| crystal | symmetry | case | functional | remark | average electron effective mass [m₀] |
|---|---|---|---|---|---|
| SbP3S6 | Pmc21 | - | r2SCAN+D3(BJ) | - | 0.44 |
| La3ScO6 | R3 | - | DFT (PBEsol) | - | 0.79 |
| Mg2VBr6 | C2/m | sheet, 2 layers | DFT (LDA) | doubtful: differences from other cells or methods may come from unequal k-meshes, smearings or other settings | 1.77 |
| Zn2GaPN4 | I-4 | - | HSEsol | - | 0.31 |
| CaScCuSe3 | P2_1/m | - | r2SCAN+D3(BJ) | - | 0.50 |
| BaSrZn2O4 | Amm2 | - | mBJ | - | 0.45 |
| AlGaTe5 | I-4 | - | DFT (r2SCAN) | - | 0.43 |
| SrAg2GeS4 | Pmn2_1 | - | TM | - | 0.22 |
| BeIn2SiN4 | I-42m | - | AM05 | - | 0.21 |
| Sr3As2 | P-3m1 | - | WC | - | 0.15 |
| Pb2CdO2Cl2 | C2/m | atomically thin sheet, 1-layer slab | r2SCAN+rVV10 | - | 0.77 |
| MgLa2SiO6 | I4/m | - | optPBE-vdW | - | 0.68 |
| RbK2Br3 | P-3m1 | - | EV93 | - | 0.42 |
| Li2AlGaTe4 | I-4 | - | DFT (LDA) | - | 0.46 |
| Li5CuO4 | P-1 | - | DFT (r2SCAN) | doubtful | 1.45 |
| Cd5S2SeTe2 | Cm | - | DFT (r2SCAN) | - | 0.11 |
| MgBrAt | C2/m | atomically thin sheet, 1-layer slab | DFT (LDA) | - | 0.25 |
| AgSbS2 | Pnma | - | optPBE-vdW | - | 0.37 |
| KLi2As | R-3m | - | DFT (PBEsol) | - | 0.17 |
| Ga3SiCPN2 | Pm | - | MS-B86bl | - | 0.23 |
| InAl2GaAs2Sb2 | Cm | - | N12 | - | 0.07 |
| rhombohedral perovskite KNbO3 | - | - | mBJ | - | 1.10 |
| B2TeSeS2 | P-1 | - | DFT (LDA) | doubtful | 1.04 |
| Pb6S5Te | C2/m | - | AM05 | doubtful | 0.15 |